Formula; Space group; Functional; Real part ε_1 of the complex permittivity for 633 nm light; ε_2 at 633 nm
Sr2AuAl4Si3; P-4m2; DFT-r2SCAN; 0.16; 20
NbMo14Al; Cmmm; DFT-r2SCAN; -2.9; 31
Ti2Ta4W3; P-3m1; DFT-r2SCAN; 0.20; 15
NiTeS; P3m1; r2SCAN+rVV10; -9.6; 29